Calculated properties

splitting of Al(C2H5)Cl2* into AlCl2* and C2H5* on Al-terminated γ-TiAl(110) was studied in harmonic transition-state theory on optB88-vdW//rev-vdW-DF2 (remark: the same calculation in rev-vdW-DF2 missed its lab check on barriers; only an estimate, as no saddle converged), where its log10 of the forward rate constant in s⁻¹ at 200 °C equals 8.2, its log10 of the forward rate constant in s⁻¹ at 300 °C equals 8.9, its log10 of the forward rate constant in s⁻¹ at 400 °C equals 9.3, its common logarithm of the rate constant of the back reaction in s⁻¹ per site, at 300 °C and unit coverages equals 11.0 and its log10 of the reactive sticking coefficient at 300 °C equals 0.0.
The Mg_Si-Mg_Si complex in β-trisilicon tetranitride (charge -2, C1 symmetry, local vibrational mode: the 2nd highest of 2 found about its light atoms, mostly of atoms other than the defect's Mg) was studied in r²SCAN (remark: the defect has a further local mode, which wasn't calculated; further local modes may be missing), where its harm. freq. equals 1194 cm-1 and its ν̃_harm (¹⁴N → ¹⁵N at an N 1.92 Å from the defect Mg) equals 1169 cm-1.
Within r2SCAN on r2SCAN+rVV10 geometries, a Sn atom (bonded to 4 N) of intact adsorbed Sn(NMe2)4 on Si(100)-p(2×2) (clean, buckled dimers) (coverage 0.85 per nm²) (remark: at best metastable, as a reacted form is lower; less sure, as electrons probably drifted into a level that the hole pulls down) is found to have an atoms-in-molecules (AIM) charge on Sn with the core vacancy present and its charge counted of 1.98 e and a number of electrons gained by the adsorbate on core-hole formation from Bader analysis, which overestimates the charge transfer of 0.47.
gaseous Sn(OH) (name: hydroxotin) was studied in B2GP-PLYP-D3(BJ)//ωB97X-D3(BJ) (remark: not checked against measurements), where its VIE equals 6.83 eV, its AIE equals 6.66 eV, its vertical electron affinity EA_v equals 0.69 eV, its adiabatic electron affinity equals 0.79 eV and its anion VDE equals 0.85 eV.
The reaction O-[C4H12NSi]* + Ti(NMe2)4 → O-Ti(NMe2)3* + [C4H12NSi]NMe2* (Ti(NMe2)4 = tetrakis(dimethylamido)titanium) at a full inhibitor layer of bis(dimethylamino)dimethylsilane (bound by SiMe2(NMe2)2 + H* → SiC4H12N* + C2H7N; 2.0 per nm²), less one molecule per cell, on a-TiO2 slab with 4.1 surface OH per nm² (1.46 nm² cell) was studied in optB88-vdW//r2SCAN+rVV10 (remark: not checked against measurements; one patch of a glass that a learned potential made), where its reaction energy with the products still adsorbed, referenced to the separated reactants equals -1.35 eV.
the gas-phase reaction Ba(OtBu)2 → Ba(OH)(OtBu) + Me2C=CH2 was studied in ωB97M-V//PBE0-D3(BJ) (remark: not checked against measurements), where its ΔH‡_298K for a single step equals 252.6 kJ mol⁻¹, its Gibbs free energy of activation at 298 K and 1 bar (one step) equals 255 kJ mol⁻¹, its Gibbs free energy of activation at 500 K and 1 bar (one step) equals 256 kJ mol⁻¹ and its Gibbs free energy of activation at 700 K and 1 bar (one step) equals 258 kJ mol⁻¹.
the aqueous conversion of HP2O7³⁻ (singlet, protonated at phosphoryl O) to HP2O7³⁻ (singlet, closed by a hydrogen bond from an acidic OH to another of its oxygens, protonated at phosphoryl O) (ligand, in any protonation state: pyrophosphate) was studied in ωB97M-V/SMD//B3LYP-D4 with 12 explicit outer waters and a learned potential's vibrations (remark: not checked against measurements; unsure by about 10 kJ/mol), where its ΔG° at 25 °C equals 7.0 kJ mol⁻¹.
A C atom (bonded to H and 2 C; one of 4 alike) of intact adsorbed MgCp2 on bare Cu(111) slab (coverage 1.14 per nm²) was studied in r2SCAN ΔSCF on r2SCAN+rVV10 geometries (remark: its lab check passed, but had no case like this; partly dissociated, with a bond stretched by over 18%; at best metastable, as a reacted form is lower), where its C 1s core-electron binding energy (CEBE) from EF on a scale anchored to one measured line equals 283.81 eV.
The reaction [C4H9S]* + HfCpCl3 → Cl* + [C4H9S]Hf(C5H5)Cl2 (HfCpCl3 = trichloro(cyclopentadienyl)hafnium) at a full inhibitor layer of butanethiol (bound by BuSH → C4H9S* + ½ H2; 5.7 per nm²) on Ru(0001) (clean surface) (1.57 nm² cell, gas at 10 Pa) was studied in transition-state theory on optB88-vdW//r2SCAN+rVV10 (remark: not checked against measurements; from a constrained structure, not a true saddle; the final products' energy is unknown; with estimated vibrations), where its common logarithm of the net per-site reaction rate in s⁻¹ at 150 °C, competition from other reactions ignored equals -49.2, its common logarithm of the net per-site reaction rate in s⁻¹ at 250 °C, competition from other reactions ignored equals -40.2 and its common logarithm of the net per-site reaction rate in s⁻¹ at 350 °C, competition from other reactions ignored equals -34.0.
Within r2SCAN ΔSCF on r2SCAN+rVV10 geometries, a C atom (bonded to 3 C and Pt) of intact adsorbed Pt(MeCp)Me3 on Al2O3(0001) (α phase, clean surface) (coverage 0.73 per nm²) (remark: its lab check passed, but had no case like this) is found to have a C 1s core-electron binding energy (CEBE) from the adsorbate-free substrate's vacuum level on a scale anchored to one measured line of 290.61 eV.
w-Al0.75Sc0.25N:Ga with Ga at 16.7% of cation sites ((0001) film at -2% biaxial strain, one quasi-random Al28Sc12Ga8N48 cell) was studied in LDA (remark: not checked against measurements), where its open-circuit longitudinal sound velocity along the c axis equals 9.03 km s⁻¹.
a-SiOₓ, x = 1.5, with a single Ca interstitial (charge +2, mean over cells' lowest sites) was studied in r²SCAN (remark: the glass is a bond-switching model), where its spin moment of the whole cell (N↑ − N↓) equals 0 Bohr magnetons.
Within r2SCAN + T-matrix and Boltzmann transport, the S_As defect in zinc-blende gallium(III) arsenide (charge +1, no free-carrier scattering, 1e20 defects/cm³) (remark: this method missed its lab check on dopants that give free carriers; the defect's scattering is probably a little low) is found to have an avg. phonon-defect relaxation rate 1/τ_def (f = 0.5 THz) of 0.0059 ns⁻¹, an avg. phonon-defect relaxation rate 1/τ_def (f = 1 THz) of 0.11 ns⁻¹, an avg. phonon-defect relaxation rate 1/τ_def (f = 1.5 THz) of 0.80 ns⁻¹, an avg. phonon-defect relaxation rate 1/τ_def (f = 2 THz) of 5.7 ns⁻¹, an avg. phonon-defect relaxation rate 1/τ_def (f = 3 THz) of 11 ns⁻¹ and an avg. phonon-defect relaxation rate 1/τ_def (f = 4 THz) of 7.0 ns⁻¹.
layered hexagonal Ga0.75Sc0.25N doped with 4.17 cat% In, held flat (stress-free, one quasi-random Ga34Sc12In2N48 cell) was studied in r²SCAN (remark: not checked against measurements), where its relative energy with respect to the wurtzite phase equals 276.7 meV per formula unit.
Within B3LYP-D4/C-PCM with no outer waters, [Fe(C2H4NO2)(H2O)4]²⁺ dissolved in water (octahedral, sextet, ligand bound by 1 O on N and 1 carbonyl O, protonated at amide N; ligand, in any protonation state: acetohydroxamate) is found to have a bond length from Fe to the ligand's O on N of 1.955 Å, a bond length from Fe to the ligand's carbonyl O of 2.067 Å, a d_min(Fe–OH2) of 2.081 Å and a greatest iron–oxygen bond length to an aqua ligand of 2.097 Å.
the gas-phase ion-pair formation e⁻ + InCl3(CO) → InCl3⁻ + CO⁺ + e⁻ was studied in B2GP-PLYP-D3(BJ)//ωB97X-D3(BJ) (remark: not checked against measurements), where its Eth (thermochemical, 0 K) equals 11.97 eV.
Within a mean-field microkinetic model on rev-vdW-DF2 (worse than guessing on published processes), thermal ALD of RuAl on Al-terminated RuAl(100) from Ru(C6H6)(chd), then Al(C2H5)3 (doses: 10 Pa for 2 s then 100 Pa for 10 s, with 5 s purges, chd: 1,3-cyclohexadiene) (remark: this model missed its lab check; growth from the precursor alone may be false; the model has no sink for the precursor's carbon, so any that stays limits growth; no growth of RuAl; that may be false, as this functional puts deposition too far uphill; not yet steady) is found to have a net growth per cycle (GPC) of Al at 100 °C of 0.059 atoms/nm² and a net growth per cycle (GPC) of Ru at 100 °C of 0.00 atoms/nm².
the gas-phase ligand exchange NbCl5 + SiH2Cl2 → NbHCl4 + SiHCl3 was studied in ωB97M-V//ωB97X-D3(BJ) (remark: not checked against measurements), where its reaction enthalpy ΔHr (298 K) equals -1.2 kJ mol⁻¹, its reaction free energy ΔG at 100 °C and 1 bar equals -4.9 kJ mol⁻¹, its reaction free energy ΔG at 200 °C and 1 bar equals -6.2 kJ mol⁻¹, its reaction free energy ΔG at 300 °C and 1 bar equals -7.5 kJ mol⁻¹ and its reaction free energy ΔG at 400 °C and 1 bar equals -8.8 kJ mol⁻¹.
the Al adatom on Al-terminated L12 Al3Lu(110) (ideal cut, lowest-energy termination) was studied in r²SCAN (remark: this method missed its lab check on pure metals' adatoms; this ideal face wouldn't be stable in equilibrium), where its migration barrier along [001] equals 1.10 eV and its barrier height for migration crosswise to [001] equals 0.93 eV.
Within r²SCAN, an In atom (bonded to 5 O; to 6 O without the defect; 2.19 Å from the defect) at an O vacancy (charge +2; the missing O was bonded to 3 In and 1 Ga; nearest metals Ga at 2.2 Å, In at 2.2 Å, In at 2.3 Å, In at 2.6 Å and Ga at 3.4 Å) in amorphous form of InGaZnO4 (remark: not checked against measurements; a learned potential made the glass; without the cell's charged background, about 0.2 eV higher per unit of positive charge; with the core hole its sign may differ) is found to have an initial-state contribution to the In 1s binding energy shift from the average over In atoms in the defect-free film of -0.08 eV and an initial-state chemical shift of the In 1s XPS binding energy from the same atom's defect-free value of 0.34 eV.
A Ga atom (bonded to 4 O; 3.89 Å from the defect) at an O vacancy holding one H (charge +1; as H on metal; the missing O was bonded to 2 In and 2 Zn; nearest metals Zn at 2.0 Å, In at 2.2 Å, Zn at 2.2 Å, In at 2.3 Å and Ga at 3.7 Å) in amorphous phase of In-Ga-Zn-O with 5:1:6 cation stoichiometry was studied in r²SCAN (remark: such values missed their lab check; a learned potential made the glass), where its C_Q(⁷¹Ga) equals 18.8 MHz and its quadrupole asymmetry parameter η equals 0.27.
Within RPBE ΔSCF on r2SCAN+rVV10 geometries, a Cl atom (bonded to B, and to Si of the surface; one of 3 alike) of intact adsorbed BCl3 on bare CoSi2(111), ending in a Si-Co-Si trilayer (coverage 0.91 per nm²) (remark: its lab check passed, but had no case like this; at best metastable, as a reacted form is lower) is found to have a Cl 2p3/2 core-electron binding energy (CEBE) from EF on a scale anchored to one measured line of 199.38 eV.
Within scalar-relativistic Hartree-Fock, a free pair of neutral beryllium and copper atoms (lowest electronic state found, relative to the separate atoms) (remark: not checked against measurements) is found to have a V(r = 0.8 Å) of 49.35 eV, a V(r = 0.9 Å) of 30.36 eV, a V(r = 1 Å) of 19.54 eV, a V(r = 1.1 Å) of 13.04 eV, a V(r = 1.2 Å) of 8.873 eV and a V(r = 1.3 Å) of 6.065 eV.
an isolated pair of neutral Nb and Lu atoms (lowest electronic state found, classical scattering by the repulsive part of the potential, by centre-of-mass energy) was studied in scalar-relativistic r2SCAN (remark: not checked against measurements), where its elastic momentum-transfer cross section Qm at 100 eV equals 4.76 Å², its elastic momentum-transfer cross section Qm at 300 eV equals 3.15 Å², its elastic momentum-transfer cross section Qm at 1000 eV equals 1.84 Å² and its elastic momentum-transfer cross section Qm at 3000 eV equals 1.03 Å².